Computed values

When missing O atom near the interface of a HfO$_2$ film on Ge(001) (0.2 Å into the amorphous HfO2 from interface 2, the lower (001) face of Ge against HfO2, at a site bonded to 2 Ge + 1 Hf) is calculated with HSE06 (remark: one site in one model; a metastable level; includes a wider rearrangement of the stack; the carrier is trapped on other atoms nearby; a lower structure may be missing; this method missed its lab check; includes rebonding), the ε$_{vert}$(+2→+1) − E$_V$(Ge) is 0.44 eV, the reorganization energy in the final charge state, q = +2 → +1 is 0.37 eV, the ε$_{vert}$(+1→+2) − E$_V$(Ge) is -0.01 eV, the reorganization energy in the final charge state, q = +1 → +2 is 0.09 eV and the configuration coordinate displacement ΔQ for the +2/+1 transition is 7.5 amu^½ Å.

When missing O atom near the interface of a GeO$_2$ film on Ge(001) (a-GeO$_2$ side, 4.8 Å from interface 1, site with 2 Ge nearest neighbors) is calculated with HSE06 (remark: one site in one model; one charge is only metastable; this method missed its lab check; includes rebonding), the ε$_{vert}$(+1→0) − E$_V$(Ge) is 0.87 eV, the reorganization energy in the final charge state, q = +1 → 0 is 1.28 eV and the configuration coordinate displacement ΔQ for the +1/0 transition is 21.0 amu^½ Å.